First-principles data

| Compound | Case | Functional | Remark | Effective correlation energy U (charge +1) [eV] |
|---|---|---|---|---|
| O vacancy close to the GaN(0001)/Al2SiO5 interface | 3.7 Å into the amorphous Al2SiO5 from interface 2, the N face, (000-1), of GaN against Al2SiO5, at a site bonded to 1 Al + 1 Si | TASK | one site in one model; includes a wider rearrangement of the stack; not converged with the cell's size; a lower structure may be missing; the same calculation in HSE06 missed its lab check | -1.05 |